Relaxed structures from a DFT study of the reaction Al(CH3)2Cl* → Al(CH3)Cl* + CH3* on Al-terminated RuAl(100) precovered with 13.0 F per nm²

They can include metastable forms and reference structures, such as a clean host or a free molecule. Learned potentials proposed many of the starting structures, and made any amorphous part.

A slab (Al48F14Ru36), relaxed in rev-vdW-DF2 with the first 48 atoms held:
98
Lattice="10.7907 0 0 -4.1503 9.9606 0 0 0 27.5" pbc="T T F"
Al 0 0 6
Al 4.15 0.83 6
Al 8.3 1.66 6
Al 1.66 2.49 6
Al 5.81 3.32 6
Al -0.83 4.15 6
Al 3.32 4.98 6
Al 7.471 5.81 6
Al 0.83 6.64 6
Al 4.98 7.471 6
Al -1.66 8.3 6
Al 2.49 9.131 6
Ru 2.075 0.415 7.496
Ru 6.225 1.245 7.496
Ru -0.415 2.075 7.496
Ru 3.735 2.905 7.496
Ru 7.886 3.735 7.496
Ru 1.245 4.565 7.496
Ru 5.395 5.395 7.496
Ru -1.245 6.225 7.496
Ru 2.905 7.056 7.496
Ru 7.055 7.886 7.496
Ru 0.415 8.716 7.496
Ru 4.565 9.546 7.496
Al 0 0 8.993
Al 4.15 0.83 8.993
Al 8.3 1.66 8.993
Al 1.66 2.49 8.993
Al 5.81 3.32 8.993
Al -0.83 4.15 8.993
Al 3.32 4.98 8.993
Al 7.471 5.81 8.993
Al 0.83 6.64 8.993
Al 4.98 7.471 8.993
Al -1.66 8.3 8.993
Al 2.49 9.131 8.993
Ru 2.075 0.415 10.489
Ru 6.225 1.245 10.489
Ru -0.415 2.075 10.489
Ru 3.735 2.905 10.489
Ru 7.886 3.735 10.489
Ru 1.245 4.565 10.489
Ru 5.395 5.395 10.489
Ru -1.245 6.225 10.489
Ru 2.905 7.056 10.489
Ru 7.055 7.886 10.489
Ru 0.415 8.716 10.489
Ru 4.565 9.546 10.489
Al 8.284 1.668 11.906
Al 3.354 4.955 11.918
Al 0.796 6.666 11.919
Al -4.135 9.952 11.905
Al 4.151 0.83 12.01
Al 1.622 2.527 12.024
Al 5.824 3.316 11.986
Al -0.786 4.13 12.022
Al 7.47 5.811 11.982
Al 4.936 7.491 12.022
Al -1.673 8.304 11.986
Al 2.529 9.095 12.025
Ru 2.007 0.431 13.465
Ru 6.294 1.229 13.467
Ru 3.742 2.922 13.475
Ru 7.931 3.658 13.477
Ru 1.353 4.726 13.503
Ru 5.364 5.385 13.483
Ru -1.215 6.235 13.482
Ru 2.798 6.896 13.503
Ru 7.009 7.964 13.478
Ru 0.408 8.7 13.476
Ru -0.534 1.895 13.55
Ru 4.686 9.728 13.555
Al 7.47 5.811 14.664
Al 4.15 0.83 14.853
Al 1.702 2.589 14.994
Al 5.873 3.262 15.019
Al -0.737 4.208 14.992
Al 4.887 7.411 14.995
Al -1.723 8.359 15.018
Al 2.448 9.03 14.996
Al 3.578 4.8 15.369
Al 0.571 6.818 15.367
Al 10.789 0 15.69
Al 8.296 1.651 15.689
F 7.233 0.135 16.293
F 1.062 1.52 16.286
F 9.296 3.241 16.301
F 2.361 3.809 16.304
F 0.134 5.298 16.298
F 4.014 6.319 16.299
F 1.788 7.806 16.305
F 5.643 8.373 16.31
F 6.921 2.588 16.399
F 4.893 3.965 16.376
F -0.744 7.653 16.374
F -2.772 9.03 16.398
F 4.145 0.834 16.538
F 9.543 0.828 16.744
